{"compound": "orthorhombic SrAg5Zn7", "space_group": "Imm2", "method": "DFT (r2SCAN)", "mean Bader effective charge Q_B of Sr [e]": 1.40, "mean Bader effective charge Q_B of Ag [e]": -0.38, "mean Bader effective charge Q_B of Zn [e]": 0.07}
{"compound": "tetragonal ScMnFeSi2", "space_group": "I-4m2", "method": "DFT (r2SCAN)", "mean Bader effective charge Q_B of Sc [e]": 1.59, "mean Bader effective charge Q_B of Mn [e]": 0.21, "mean Bader effective charge Q_B of Fe [e]": -0.14, "mean Bader effective charge Q_B of Si [e]": -0.83}
{"compound": "orthorhombic NbRhPt3", "space_group": "Cmcm", "method": "DFT (r2SCAN)", "mean Bader effective charge Q_B of Nb [e]": 1.68, "mean Bader effective charge Q_B of Rh [e]": -0.23, "mean Bader effective charge Q_B of Pt [e]": -0.48}
{"compound": "CsCe2NiS5", "space_group": "Immm", "method": "DFT (r2SCAN)", "mean Bader effective charge Q_B of Cs [e]": 0.80, "mean Bader effective charge Q_B of Ce [e]": 1.94, "mean Bader effective charge Q_B of Ni [e]": 0.86, "mean Bader effective charge Q_B of S [e]": -1.11}
{"compound": "Mg4PdPt3", "space_group": "R-3m", "method": "DFT (r2SCAN)", "mean Bader effective charge Q_B of Mg [e]": 1.62, "mean Bader effective charge Q_B of Pd [e]": -1.16, "mean Bader effective charge Q_B of Pt [e]": -1.78}
{"compound": "rhombohedral RaAgF6", "space_group": "R-3m", "method": "DFT (r2SCAN)", "mean Bader effective charge Q_B of Ag [e]": 1.78, "mean Bader effective charge Q_B of Ra [e]": 1.82, "mean Bader effective charge Q_B of F [e]": -0.60}
{"compound": "triclinic C16H28N2O10PtS4", "space_group": "P-1", "method": "r2SCAN+rVV10", "mean Bader effective charge Q_B of N [e]": -1.12, "mean Bader effective charge Q_B of H [e]": 0.24, "mean Bader effective charge Q_B of Pt [e]": 0.28, "mean Bader effective charge Q_B of C [e]": 0.48, "mean Bader effective charge Q_B of O [e]": -1.23, "mean Bader effective charge Q_B of S [e]": -0.04}
{"compound": "monoclinic Cs5Sb8", "space_group": "P21/c", "method": "r2SCAN+rVV10", "mean Bader effective charge Q_B of Cs [e]": 0.73, "mean Bader effective charge Q_B of Sb [e]": -0.45}
{"compound": "tetragonal FeRu4Zn2Ge", "space_group": "P4/mmm", "method": "DFT (r2SCAN)", "mean Bader effective charge Q_B of Fe [e]": 0.56, "mean Bader effective charge Q_B of Ru [e]": -0.40, "mean Bader effective charge Q_B of Zn [e]": 0.37, "mean Bader effective charge Q_B of Ge [e]": 0.31}
{"compound": "monoclinic CsLuP2O7", "space_group": "P21/c", "method": "DFT (r2SCAN)", "mean Bader effective charge Q_B of Cs [e]": 0.91, "mean Bader effective charge Q_B of Lu [e]": 2.33, "mean Bader effective charge Q_B of P [e]": 3.88, "mean Bader effective charge Q_B of O [e]": -1.57}
{"compound": "hexagonal LaPdBi", "space_group": "P63/mmc", "method": "r2SCAN+rVV10", "mean Bader effective charge Q_B of La [e]": 1.58, "mean Bader effective charge Q_B of Pd [e]": -0.82, "mean Bader effective charge Q_B of Bi [e]": -0.76}
{"compound": "MnSiO3 clinopyroxene", "method": "r2SCAN+U", "mean Bader effective charge Q_B of Mn [e]": 1.56, "mean Bader effective charge Q_B of Si [e]": 3.33, "mean Bader effective charge Q_B of O [e]": -1.63}
{"compound": "orthorhombic Y13Sc3", "space_group": "Amm2", "method": "DFT (r2SCAN)", "mean Bader effective charge Q_B of Sc [e]": -0.20}
{"compound": "tetragonal Mg2NiCu5", "space_group": "P4/mmm", "method": "DFT (r2SCAN)", "mean Bader effective charge Q_B of Mg [e]": 1.59, "mean Bader effective charge Q_B of Ni [e]": -0.60, "mean Bader effective charge Q_B of Cu [e]": -0.51}
{"compound": "orthorhombic VMo4Rh5", "space_group": "Pmmm", "method": "DFT (r2SCAN)", "mean Bader effective charge Q_B of V [e]": 1.03, "mean Bader effective charge Q_B of Mo [e]": 0.66, "mean Bader effective charge Q_B of Rh [e]": -0.74}
{"compound": "BaMg2IrAl", "space_group": "P4/mmm", "method": "DFT (r2SCAN)", "mean Bader effective charge Q_B of Ba [e]": 1.05, "mean Bader effective charge Q_B of Mg [e]": 1.34, "mean Bader effective charge Q_B of Ir [e]": -4.96, "mean Bader effective charge Q_B of Al [e]": 1.24}